DFT results

Crystal, Symmetry, System, Functional, Remark, Result
InFe, P6/mmm, -, HISS, -, volume per atom 19.6 Å3/atom
Zn₄CsP₃, P4/mmm, uniaxial strain ε = -1.2% along [001], HSEsol, -, calculated energy gap 0.73 eV
Zr2Al, P-62m, -, r²SCAN, -, average DOS within approximately ±0.2 eV of the Fermi level 0.752 states/eV per atom
Ta2TiSiC4, P3m1, -, LAK, -, average DOS within approximately ±0.2 eV of the Fermi level 0.393 states/eV per atom
TaMn4Pt, F-43m, -, MS0, -, calculated energy gap 0.00 eV
Sc₂CuLiTe₄, I4̄2m, -, optB88-vdW, -, directional harmonic mean hole mass ⟨1/m_h*⟩⁻¹ 1.259 m_e; Hill shear modulus 8.21 GPa; VRH-averaged elastic modulus E 22.92 GPa; elastic modulus C11 43.56 GPa; elastic modulus C12 33.65 GPa
ZnHg₄STe₄, Cm, -, Stillinger-Weber (force field), -, "Hill shear modulus 15.65 GPa; VRH-averaged elastic modulus E 42.36 GPa; highest zone-center phonon frequency of the computed cell 388.7 cm^-1; Voigt-Reuss-Hill Poisson ratio ν_VRH 0.353; speed of sound (longitudinal, polycrystalline) 3.002 km/s; isotropic aggregate V_S 1.429 km/s"
CoPd3, Pm-3m, -, WC, doubtful, ⟨v_F⟩ 2.197 10⁵ m/s